Calculated properties

Co-for-Ni substitution at the Σ9 (221)[1-10] STGB of CsCl-type NiAl, 1 solute atom per 0.74 nm² / RPBE (remark: not checked against measurements) / segregation energy from a substitutional site in bulk NiAl (negative if bound) (most stable site): 0.06 eV